| Crystal | Symmetry | Case | Theory | EA [eV] |
|---|---|---|---|---|
| Ge | #139 | (100) surface, H-terminated 10.3 Å slab | PBE | 3.76 |
| B<sub>2</sub>O<sub>3</sub> | #167 | two-dimensional crystal, 2L | HSE06@PBE | 1.58 |